{"compound": "Pd3AgAu4In4", "space_group": "P3m1", "method": "r²SCAN", "density of states within about 0.4 eV of the Fermi level [states/eV per atom]": 0.320}
{"compound": "KCuH2", "space_group": "I-42d", "method": "HSE06", "calculated widest gap near the Fermi level [eV]": 3.495, "calculated gap between filled and empty levels [eV]": 3.495}
{"compound": "B-V2O5", "system": "N dopant on an O site (N_O) (site 1 of 3), 10% N doping", "experimental value": "undoped V2O5 (Pmmn): band gap 2.3 eV", "method": "HSE12", "remark": "doubtful: the cells may differ in a second way, such as a distortion that only some of them made, so their differences needn't come from the stated change", "calculated widest gap near the Fermi level [eV]": 1.470, "calculated gap between filled and empty levels [eV]": 1.470}
{"compound": "InAl5P2Bi3As", "space_group": "P1", "method": "PBEsol", "mean distance from As to its 4 nearest neighbours [Å]": 2.521}